Simulation summary

CsBiSSe (space group R3m) was studied in HSE06, where its unit-cell parameter a equals 4.258 Å, its length of lattice vector c equals 24.67 Å, its volumetric mass density equals 5.825 g/cm3, its average nearest-neighbour interatomic distance equals 3.046 Å and its average distance from Se to its 3 nearest neighbors equals 2.952 Å.

Within r2SCAN, Al2 Cu1 Ti6 (space group P-62m) is found to have a formation energy of -0.23 eV atom⁻¹.